DFT results

Formula & Symmetry & System & Method & Remark & Result \\
\hline
LuNbO4 & P2/c & - & r²SCAN with HSE06 band edges & only lower bounds & p-type doping limit above the VBM 1.22 eV \\
BaCaO2 & Pnma & N on O's site, site 4c at 0.22 0.25 0.48 & HSE06 & - & (2+/3+) level relative to the valence band maximum 0.69 eV; (2+/3+) level's depth below the conduction band minimum 3.58 eV; (-/0) level relative to the valence band maximum 2.15 eV; (-/0) level's depth below the conduction band minimum 2.12 eV \\